Computed values

Q: What does r²SCAN give for MgAl2GeO6 (P21/c, No. 14)?
A: The density is 4.08 g/cm^3, the ΔE vs. competing phases is 20 meV/atom and the atomization energy per atom is 5.79 eV atom⁻¹.

Q: What does r²SCAN+U give for MnAlF7 (C2)?
A: The shear elastic modulus is 45 GPa and the modulus of elasticity in tension is 106 GPa.

Q: What does r²SCAN give for Sr2Cu2IrO5 (I4/mmm)?
A: The net magnetic moment μ is 0.00 μ_B/atom.

Q: What does r²SCAN+rVV10 give for BaNb2Co2As4 (Imma, No. 74)?
A: The calculated energy band gap is 0.00 eV.

Q: What does r²SCAN give for Sr3BiO5 (P4/mmm) (remark: the magnetic order is undecided)?
A: The maximum local magnetic moment is 0.48 μB, the magnetisation μ0M is 0.00 T and the energy gain of the FM state over the most stable alternative spin configuration is -1 meV per magnetic atom.

Q: What does r²SCAN give for YbVO2 (Fd-3m, No. 227)?
A: The density is 9.19 g/cm^3 and the atomization energy per atom is 5.76 eV atom⁻¹.

Q: What does r²SCAN+rVV10 give for FeGa3O6 (C2/c, No. 15)?
A: The net magnetic moment μ is 0.00 μ_B/atom.

Task: estimate the HSE06+D3 result for Bi2CuCoO6 (P21/c).
Answer: calculated lowest direct bandgap 1.78 eV and density 8.71 g/cm^3

Q: What does r²SCAN+U give for ZrTiO3 (C2, No. 5)?
A: The calculated lowest direct bandgap is 0.91 eV.

Q: What does r²SCAN+rVV10 give for Ni3InP5 (Pmn21, No. 31)?
A: The density is 5.66 g/cm^3, the ΔE vs. competing phases is 69 meV/atom, the atomization energy per atom is 4.28 eV atom⁻¹ and the density of states at the Fermi energy is 0.24 per eV per atom.

Q: What does r²SCAN give for Sc3Fe2RuGa9 (P4/mmm, No. 123)?
A: The volume per atom is 15.7 A^3/atom.

Q: What does r²SCAN+rVV10 give for TaVSbTe6 (C2/c)?
A: The net magnetic moment μ is 0.00 μ_B/atom.

Task: estimate the HSE06 result for Li2B3O4N (Pm).
Answer: calculated energy band gap 7.77 eV

Q: What does r²SCAN give for Al2V3S6 (P-31c)?
A: The heat of formation is -1.20 eV atom⁻¹.

Task: estimate the GGA-PBEsol result for ThFeC (P42/mmc, No. 131).
Answer: shear elastic modulus 51 GPa and modulus of elasticity in tension 138 GPa

Q: What does LDA against the same structure relaxed again give for cubic lithium antimonide (compare: structure)?
A: The E − E_ref (LDA, ref: lower-energy structure in the trial report) is -13 meV/atom.